r2SCAN+rVV10 run on free-standing (001) slab of antipolar orthorhombic (Pbca) ZrO2 with 6 cation layers, indices based on a 10.1 × 5.3 × 5.1 Å unit cell, +1.5% in-plane biaxial strain, no adsorbates (remark: not checked against measurements; the k-mesh can miss a band edge) finished: E_vac − E_VBM averaged over both surfaces = 8.05 eV, E_vac − E_CBM averaged over both faces = 4.04 eV, computed band gap Eg (counting any surface states) = 4.01 eV
r2SCAN+rVV10 run on Pca2_1 HfO2 (011) slab in vacuum (8 cation layers), c as polar axis, positive polar surface decorated with F⁻ and negative one with H⁺, areal density 1 per 37 Å² each (remark: the same calculation in HSE06 missed its lab check; sensitive to the arrangement of H; the k-mesh can miss a band edge) finished: E_vac − E_VBM(bulk) at the positive polar surface = 8.73 eV, IP (bulk VBM, P⁻ surface) = 6.18 eV